| formula | case | functional | mean transverse (lateral) stress at maximum normal stress, positive in tension [GPa] | shear stress τ on the boundary plane at maximum σn [GPa] |
|---|---|---|---|---|
| substitutional Zn at the Σ5(310)[001] symmetric tilt grain boundary in fcc Cu | boundary decorated with one Zn atom per 0.20 nm², elongated along its normal at 0 K with the cross-section held fixed, bicrystal cell of 40 sites, smallest width 3.6 Å, interboundary distance 12 Å | r²SCAN | 11.2 | 0.3 |
| interstitial C at the Σ7 (321)[-111] symmetric tilt grain boundary in bcc W | boundary decorated with one C atom per 0.38 nm², elongated along its normal at 0 K with the cross-section held fixed, bicrystal cell of 60 sites, smallest width 5.5 Å, interboundary distance 13 Å | r²SCAN | 19.2 | 0.0 |